DFT results

Task: estimate the RPBE ΔSCF on r2SCAN+rVV10 geometries result for a surface Ni atom (bonded to 4 Si, and to N of the adsorbate; 0.1 Å above the adsorbate-free surface's top heavy atom) beside intact adsorbed benzotriazole on bare NiSi(010), in the setting Pnma, whose b is the shortest axis (coverage 0.89 per nm²) (remark: its lab check passed, but had no case like this; the thin slab distorts; the surface is metastable, as it has a lower form).
Answer: Ni 2p3/2 CLS relative to the substrate component -0.80 eV